amorphous sp²-bonded BN, one H2 molecule, at one cell's bottleneck, in a ring of 7 B and 7 N atoms, centred 2 Å from the nearest atom of the undisturbed glass, closest contact H to N 1.93 Å / rev-vdW-DF2 on r2SCAN+rVV10 geometries (remark: not checked against measurements; the glass is a bond-switching model; for the intact gas, which may also react with the glass) / activation energy of permeability (peak of the lowest-barrier path across the glass, gas-phase reference) 1.50 eV / diffusion activation energy ED (maximum along the most favourable pathway through the glass, measured from the most stable site) 1.71 eV
clean (110) surface of tungsten, reaction Ta(NtBu)(NMe2)3 → Ta(NtBu)(NMe2)2* + NMe2* (Ta(NtBu)(NMe2)3 = (tert-butylimido)tris(dimethylamido)tantalum) at a full inhibitor layer of butanethiol (bound by BuSH → C4H9* + S* + ½ H2; 2.7 per nm²), less one molecule per cell,, lateral cell area: 1.48 nm² / r2SCAN+rVV10 (remark: the inhibitors move aside, over an unknown barrier) / dTS(Ta–N), reacting atoms 2.98 Å / dTS(N–W), reacting atoms 2.05 Å
H-passivated Si0.5Ge0.5(100)-2×1 surface with one H atom per dimer atom, band of the bend of SiH bonded to two Ge and Si (2 modes per cell) at the reacting site before the step Si-H* + MoO2Cl2 → Si-MoO2Cl* + HCl, lateral cell size 1.2 nm² / rev-vdW-DF2 (remark: one random arrangement of the alloy) / harmonic band position averaged over modes with intensities as weights 581 cm-1
reaction HCHO(a) → HCO(a) + H(a) on IrSi(011), Si termination, b < a < c axis convention / harmonic transition-state theory on RPBE//rev-vdW-DF2 / log10 k_fwd (s⁻¹) at 200 °C 6.7 / log10 k_fwd (s⁻¹) at 300 °C 7.8 / log10 k_fwd (s⁻¹) at 400 °C 8.6 / log₁₀(k_−1/s⁻¹), reverse step, per site with θ = 1 for each reacting adsorbate, T = 300 °C 8.1 / log10 of the fraction of gas-phase collisions with the surface that lead to reaction at 300 °C -0.3
CHCCCH2CHC(ads) → CHCCCHCHC(ads) + H(ads) on the Rh(211) surface / rev-vdW-DF2 / breaking C-H bond distance at the TS 1.48 Å / magnitude of the TS imaginary frequency with the slab atoms held fixed 945 cm-1 / net atomic Bader charges summed over the adsorbate in the transition state -0.84 e / E_ZPE(TS) − E_ZPE(IS) -0.17 eV
MgCl2 (10-14), reaction Mg(NH3)* + 2 Cl* → Mg vacancy + MgCl2(NH3)(g) at a top Mg atom (originally bonded to 5 Cl), lateral cell area of 1.56 nm² / r2SCAN+rVV10 (remark: not checked against measurements) / energy required for desorption of the etch product 3.22 eV
monoclinic ZrO2 (P21/c), N on O's site next to N on O's site, charge +4, at a 3-fold site of O, C1 symmetry, local vibrational mode: the only one, mainly a stretch of N-N / HSE06 at r2SCAN's lattice (remark: its lab check passed, but had no case like this) / harmonic frequency ω 2409 cm-1
clean AlN(10-10) surface, surface Al atom (bonded to 3 N, and to F of the adsorbate; 0.1 Å above the adsorbate-free surface's top heavy atom) beside reacted HF (split into F (on Al) and H (on N)), adsorption density 1.08 nm⁻² / PBEsol ΔSCF on r2SCAN+rVV10 geometries (remark: its lab check passed, but had no case like this; other products may be lower) / ΔBE(Al 2p3/2) vs. the substrate peak 0.61 eV